crystal & space group & system & functional & remark & result \\
\hline
baddeleyite (ZrO$_2$) & - & Zn-on-Zr substitution, -2 charge state, 1 × 10²⁰ defects per cm³, excluding phonon scattering by free carriers & HSE06 (partly with r2SCAN force constants) + T-matrix and Boltzmann transport & the same calculation in r2SCAN missed its lab check on dopants that give free carriers; the defect's scattering is probably a little low; the host's anharmonic force constants fit less well than usual & mean phonon-defect scattering rate at 3 THz (force-constant perturbation only) 130 ns⁻¹; mean phonon-defect scattering rate at 4 THz (force-constant perturbation only) 110 ns⁻¹ \\
F-decorated As vacancy near the interface of In$_{0.5}$Ga$_{0.5}$As grown pseudomorphically on InP(001) & - & depth in In$_{0.5}$Ga$_{0.5}$As = 0.8 Å, relative to interface 1 & HISS & one site in one model; shallow levels aren't counted; its depth differs with its charge & equilibrium trap charge state with the Fermi level at E$_v$ of In$_{0.5}$Ga$_{0.5}$As 2 e; stable charge state at the CBM of In$_{0.5}$Ga$_{0.5}$As 0.00 e \\
β-Si$_3$N$_4$(0001) with surface densities of 6.0 NH$_2$/nm² and 6.0 NH/nm² & - & etch step (*N)2(*NH)Si(NH2) + HF(g) + MeOH(g) → (*N)2(*NH)SiF + CH3OH(g) + NH3(g) (HF replacing NH2, with MeOH as the proton's relay), cell area 1.50 nm² & HSE06-D3(BJ)//r2SCAN+rVV10 & r2SCAN+rVV10 missed its lab check on barriers; other bonds change too & activation energy from the adsorbed state 1.27 eV \\
an extra C atom in amorphous W64B20N16 & - & in one cell, at the highest saddle of the easiest endless path, with nearby atoms W 1.95, W 1.97, W 2.04, W 2.48 Å away & DFT-r2SCAN & a learned potential made the glass & imaginary mode frequency of C, lowest of three, host atoms frozen 179 1/cm; intermediate of the three vibrational eigenfrequencies of the C atom in a static host 549 1/cm; vibrational frequency ν$_{max}$ of C (highest of 3 modes, fixed host) 875 1/cm \\
reaction Ti(N(CH3)2)4(g) + SiH3CH3(g) → TiSi(s) + 4 CH3NCH2(g) + 3 H2(g) + CH4(g) & - & - & ωB97M-V with measured sublimation enthalpies and rev-vdW-DF2's formation energy of the solid & this method missed its lab check & reaction enthalpy ΔH at T = 298 K 3.45 eV \\
Ir at the Cu/TiN coincidence phase boundary with (111) planes facing each other and N-terminated TiN & - & substitutional on Cu (0.8 Å from the interface plane, one solute per 0.66 nm²), 4:3 commensurate cells, misorientation 30°, TiN strains -2.4% and -2.4% & DFT-r2SCAN & not checked against measurements; an idealized interface, with no sites tried inside the TiN & ΔE$_{seg}$ (bulk Cu substitutional reference, negative = exothermic segregation) 0.72 eV \\
hydroxyl-covered anatase TiO$_2$(001) with a terminal OH density of 4.7 × 10¹⁴ cm⁻² & - & C atom (bonded to 3 H and C; one of 3 alike) of intact adsorbed NEt3, coverage 0.78 × 10¹⁴ cm⁻² & r2SCAN on r2SCAN+rVV10 geometries & the real surface's full reconstruction is left out; at best metastable, as a reacted form is lower & ground-state Bader charge of C 0.03 e; final-state Bader charge of C, including the core-hole charge -1.11 e; adsorbate's uptake of Bader electrons in response to core ionisation (overstates the charge transfer) 0.10; CLS_max − CLS_min for C 1s over like atoms (initial state) 0.26 eV \\
amorphous oxide with a metal composition of In:Ga:Zn = 1:1:2 & - & O atom (bonded to 2 In and 2 Zn; 2.73 Å from the defect) at interstitial H (charge -1; as H on metal; nearest metals Zn at 1.7 Å, Zn at 1.8 Å, Zn at 2.8 Å, Zn at 3.0 Å and In at 3.0 Å) & DFT-r2SCAN & such values missed their lab check; a learned potential made the glass; usually not the lowest form at this charge & nuclear quadrupole coupling constant C_Q of ¹⁷O -2.37 MHz; quadrupolar asymmetry 0.87 \\
adsorbate-free Ni(111) surface & - & ordered monolayer of the alcohol C10H5F17O (R-OH → RO* + ½ H2, R = 1H,1H,2H,2H-perfluorodecyl), 3.21 molecules/nm², 1 per cell & rev-vdW-DF2 & this kind of calculation missed its lab check; such changes were mostly too negative & work function difference (coated minus uncoated) -0.54 eV \\
bare Ge(100), with buckled dimers (p(2×2)) & - & Si atom (in Cl3Si; bonded to 3 Cl, and to Ge of the surface; one of 2 alike) of the adsorbed product of the step Si2Cl6 → SiCl3* + SiCl3* (SiCl3 = trichlorosilyl), coverage 0.78 per nm² & r2SCAN ΔSCF on r2SCAN+rVV10 geometries & its lab check passed, but had no case like this; the product may have lower forms & Si 2p3/2 binding energy (referenced to the vacuum level of the adsorbate-free surface, calibrated to one measured line) 106.95 eV \\
Hf-alloyed RP Sr$_4$Ti$_3$O$_{10}$ (2 Ti → Hf per 2 f.u.) & - & lowest-energy configuration found, relaxed to zero stress, space group P21/c & r2SCAN+rVV10 & not checked against measurements; the Ruddlesden-Popper cell can't hold tilts that may lower it; its symmetry isn't settled & max. O displacement from ideal site 0.52 Å \\
ligand-exchange pathway from NbCl$_5$ + In(CH$_3$)$_3$ to Nb(CH$_3$)Cl$_4$ + In(CH$_3$)$_2$Cl in the gas phase & - & - & ωB97X-D3(BJ) & - & Nb-C bond length in the first product (bond formed by the reaction) 2.14 Å; Nb-C Mayer BO (bond formed, product 1) 1.13; q$_{Hirshfeld}$(Nb) in product 1 0.75 e; In–Cl internuclear separation for the new bond in the second-listed product 2.36 Å; In-Cl Mayer BO (bond formed, product 2) 0.92; charge on the indium centre in the second product by Hirshfeld partitioning 0.62 e \\
Si$_2$CN$_4$ & #41 & Cr interstitial & DFT-HSE06 & a lower state may be missing; this method missed its lab check on levels & zero-phonon line energy E$_{ZPL}$ for capture of an electron by the defect with charge +2 3.31 eV; lattice relaxation energy for electron capture by the +2 charge state 0.95 eV; mean phonon energy of the q → q − 1 electron-capture transition with q = +2 92 meV; classical barrier for nonradiative electron capture in the +2 charge state 1.45 eV; vertical emission energy for radiative electron capture by the +2 state 2.35 eV; PL band width W(300 K) for electron capture by the +2 state 0.72 eV \\
cubic Sc$_2$O$_3$ & - & interstitial K diffusion, path: the lowest for long-range travel, charge +1 & DFT-r2SCAN & a rival form or path lies close; not checked against measurements & energy barrier to migration with the cell volume changed hydrostatically by -1.5% 2.038 eV; energy barrier to migration with the cell volume changed hydrostatically by +1.5% 1.849 eV; E$_m$ at -2% biaxial (001) in-plane strain, most favourable orientation 1.947 eV; E$_m$ at +2% biaxial (001) in-plane strain, most favourable orientation 1.634 eV; lowest migration barrier over all orientations with uniaxial stress along [110] giving -1% strain 1.906 eV; lowest migration barrier over all orientations with uniaxial stress along [110] giving +1% strain 1.847 eV \\
a single Re adatom on Ir(111) & - & - & RPBE & the same calculation in r2SCAN+rVV10 missed its lab check on barriers & adatom migration barrier for hopping in the most favourable direction 0.707 eV \\
elementary step CH$_3$C(C)CH$_2$* + * → CH$_3$C(C)CH* + H* on Mo$_5$Si$_3$(110) with Si termination & - & - & rev-vdW-DF2 & - & C-H bond length in the transition state (breaking bond) 1.53 Å; TS imaginary mode frequency with a frozen slab (absolute value) 1264 1/cm; net Bader charge of the adsorbate at the transition state -1.78 e; zero-point vibrational energy correction to the forward reaction barrier -0.19 eV \\